Computed values

Q: What does ωB97X-D3(BJ) give for the gas-phase insertion Ta(CH3)3Cl2 + SiHCl → Ta(SiHCl2)(CH3)3Cl?
A: The r(Ta···Cl) in the product (cleaved bond) is 4.05 Å, the Ta–Cl Mayer bond order in the product (broken bond) is 0.02, the length of the newly formed Ta–Si bond in the product is 2.56 Å, the product Mayer bond order for the newly created Ta–Si bond is 0.95, the length of the newly formed Si–Cl bond in the product is 2.07 Å and the product Mayer bond order for the newly created Si–Cl bond is 1.12.

Q: What does ωB97X-D3(BJ) give for the gas-phase protonolysis TS for TaCl3I2 + HI → TaCl2I3 + HCl (on the singlet surface)?
A: The r_Ta–Cl (breaking bond) is 2.53 Å, the Ta-Cl Mayer bond order (breaking bond) is 0.66, the r_H–I (breaking bond) is 1.82 Å, the H-I Mayer bond order (breaking bond) is 0.56, the r_Ta–I (forming bond) is 2.92 Å and the Mayer bond order (MBO) of the Ta–I bond being formed is 0.60.

Task: estimate the ωB97X-D3(BJ) result for the metathesis reaction Ta(CH3)3Cl2 + SiCl(CH3)3 → Ta(CH3)2Cl3 + Si(CH3)4 in the gas phase.
Answer: length of the newly formed Ta–Cl bond in the first product 2.32 Å, BO_Mayer(Ta–Cl) of the new bond in product 1 1.13, partial atomic charge (Hirshfeld) on Ta in product 1 0.65 e, distance between the newly bonded Si and C atoms in the second product 1.88 Å, MBO of the newly formed Si–C bond in product 2 1.12 and q_Hirshfeld(Si) in product 2 0.39 e